[r²SCAN, from the Fermi surface] WAl4 [Cm]: mean intraband plasma frequency = 2.24 eV
[DD-r²SCANH with spin-orbit coupling] LaCuO2 [P63/mmc]: calculated band gap = 4.42 eV